Calculated properties

Within r²SCAN, Sc2CoRh3Sn2 in Fmmm (-1.5% uniaxial strain along [100]) is found to have a longest distance from Rh to its first shell of neighbours of 3.053 Å and a mean transverse strain of 0.603 %. the cesium rhodium fluoride Cs3RhF6 in C2/m (ε_[010] = -2%, uniaxial) was studied in r²SCAN, where its longest distance from Rh to its first shell of neighbours equals 1.998 Å and its mean transverse strain equals 0.737 %. the Cd-La-Rh compound Cd2LaRh in Cmcm (ε_[010] = +3%, uniaxial) was studied in r²SCAN, where its longest distance from Rh to its first shell of neighbours equals 3.279 Å and its mean transverse strain equals -0.701 %. Within r²SCAN, Rh5Cu2 in Immm (+2.4% uniaxial strain along [001]) is found to have a longest distance from Rh to its first shell of neighbours of 2.734 Å and a mean transverse strain of -0.768 %. the Mg-Lu-Rh-Cu compound MgLu3Rh3Cu2 in Amm2 (under biaxial strain of -0.8% in the (001) plane) was studied in r²SCAN, where its longest distance from Rh to its first shell of neighbours equals 2.889 Å and its strain normal to the (001) plane equals 0.916 %. the Rh-Ag-Cu-Al compound Rh3AgCu2Al2 in Pmmm was studied in r²SCAN, where its longest distance from Rh to its first shell of neighbours equals 2.635 Å. Within r²SCAN, the Ta-Rh compound TaRh5 in Cmmm (under biaxial strain of +1% in the (010) plane) is found to have a longest distance from Rh to its first shell of neighbours of 2.783 Å and a strain normal to the (010) plane of -0.943 %.